Simulation summary

When PICl<sub>6</sub> (#1) is calculated with r2SCAN+D4, the density is 2.39 g/cm³. In the lab, PICl6 (tetragonal, P-421m) shows a density of 2.53 g/cm³ (single crystal, X-ray density from lattice constants, X-ray diffraction).
When TlNbB<sub>2</sub>O<sub>6</sub> (#31) is calculated with r2SCAN+rVV10, the density is 5.05 g/cm³, the energy above competing phases is 21 meV/atom and the cohesive energy is 6.38 eV/atom.
We ran r2SCAN on KCuFe<sub>2</sub>Se<sub>4</sub> (#3) and found that its density is 4.11 g/cm³, its energy above competing phases is 5 meV/atom and its cohesive energy is 3.68 eV/atom.
We ran r2SCAN on NaCaPd<sub>6</sub>Ge (#160) and found that its density is 8.09 g/cm³, its energy above competing phases is 44 meV/atom, its cohesive energy is 3.98 eV/atom and its states at Fermi level is 0.31 per eV per atom.
We ran r2SCAN on CaLuRh<sub>2</sub>In<sub>2</sub> (#11) and found that its density is 8.56 g/cm³, its energy above competing phases is 61 meV/atom, its cohesive energy is 4.40 eV/atom and its states at Fermi level is 0.50 per eV per atom.
We ran r2SCAN on Na<sub>4</sub>HgCd<sub>2</sub>Zn (#115) and found that its density is 5.32 g/cm³, its energy above competing phases is 51 meV/atom, its cohesive energy is 1.13 eV/atom and its states at Fermi level is 0.39 per eV per atom.
We ran r2SCAN+rVV10 on UO(OH)Cl·H<sub>2</sub>O (#1) and found that its density is 5.54 g/cm³ and its cohesive energy is 4.78 eV/atom.
When Zr<sub>2</sub>(CN<sub>2</sub>)N<sub>2</sub> (#164) is calculated with r2SCAN+rVV10, the density is 4.76 g/cm³, the energy above competing phases is -70 meV/atom and the cohesive energy is 6.88 eV/atom.
When RhSn (#221) is calculated with r2SCAN, the density is 10.86 g/cm³, the energy above competing phases is 189 meV/atom, the cohesive energy is 4.65 eV/atom and the states at Fermi level is 0.71 per eV per atom.
When CsMnP (#129) is calculated with r2SCAN, the density is 4.39 g/cm³ and the cohesive energy is 3.10 eV/atom.
We ran r2SCAN on RbNiGeO<sub>4</sub> (#11) and found that its density is 4.89 g/cm³ and its cohesive energy is 4.57 eV/atom.
When TaRuB (#189) is calculated with r2SCAN, the density is 13.32 g/cm³, the energy above competing phases is 63 meV/atom, the cohesive energy is 7.44 eV/atom and the states at Fermi level is 0.55 per eV per atom.
We ran PBE on KB5C (P4mm) and found that its density is 2.47 g/cm³, its energy above competing phases is -62 meV/atom and its cohesive energy is 5.85 eV/atom.
When KCu<sub>4</sub>Sb<sub>2</sub> (#166) is calculated with r2SCAN, the density is 6.17 g/cm³, the energy above competing phases is 6 meV/atom, the cohesive energy is 3.24 eV/atom and the states at Fermi level is 0.24 per eV per atom.
When BaCaSi<sub>2</sub>O<sub>6</sub> (#15) is calculated with r2SCAN, the density is 4.01 g/cm³, the energy above competing phases is 37 meV/atom and the cohesive energy is 6.28 eV/atom.
We ran r2SCAN+rVV10 on (H<sub>3</sub>O)Mg(SO<sub>3</sub>F)<sub>3</sub> (#146) and found that its density is 2.14 g/cm³ and its cohesive energy is 4.15 eV/atom.